single Re atom on suspended graphene with a one-ring pore (six C atoms removed) and O substituted at its 6 rim sites by rev-vdW-DF2 on r²SCAN+rVV10 geometries (remark: the same calculation in r2SCAN+rVV10 missed its lab check; a second code binds it more weakly; a lower state that displaces an atom of the sheet isn't counted) → binding strength at the deepest site, measured from the isolated atom (positive if bound) 2.17 eV
SF6 on 4H-polytype SiC(0001) whose top Si atoms each carry one H, molecular adsorption, coverage 1.02 nm⁻² by ωB97M-V//r²SCAN+rVV10 (remark: not checked against measurements) → adsorbate binding energy E_b (more negative = stronger binding) -0.19 eV
single W adatom on Mo(110) with Al in a quarter of its top layer by r²SCAN+rVV10 (remark: the added element's arrangement is assumed) → shortest distance to an Mo atom at the most stable adsorption site 2.40 Å, adatom height at the lowest-energy site, relative to the outermost atom of the clean surface 1.61 Å, atoms-in-molecules (AIM) charge at the lowest-energy site -0.39 e, size of the adatom's Hirshfeld spin moment at its lowest-energy binding site 0.00 μ_B
TiO2 (rutile), single-domain (111) film, 50% of the misfit to MoO2 accommodated elastically, C2/c structure, referred to ideal rutile axes a ≤ b, 0 K, constant-strain conditions by PBEsol (remark: the same calculation in r2SCAN+rVV10 missed its lab check; undoped rutile TiO2 comes out much too soft) → out-of-plane dielectric constant between fields of ±1 MV/cm 207, through-thickness polarization induced by a 1 MV/cm field 18.21 μC cm⁻², energy density ∫E dP on charging to 1 MV/cm along the surface normal 8.58 J/cm³